Calculated properties

CH₂CHC on Ru(101̄5) | rev-vdW-DF2 | shortest bond from adsorbate C to surface Ru 1.99 Å | shortest bond from adsorbate H to surface Ru 1.96 Å | longest C-C bond length within the adsorbate 1.45 Å | longest C-H bond length within the adsorbate 1.15 Å